Simulation summary

Ta(CH3)3Cl2(ads) → Ta(CH3)3Cl(ads) + Cl(ads) on TaSi2(10-12) (Si termination, Ta precoverage 17.7 nm⁻²), periodic surface cell of 1.53 square nanometres | rev-vdW-DF2 (remark: the layer has a lower arrangement that the search missed; the barrier may be far too high, as the path may not begin at the reactant's lowest pose; the surface itself rearranges) | Ta-Cl distance in the transition state (breaking bond): 2.87 Å | magnitude of the transition state's imaginary frequency (rigid slab): 65 cm-1 | net Bader charge on the adsorbate in the transition state: -2.12 e | zero-point correction to the forward barrier: -0.09 eV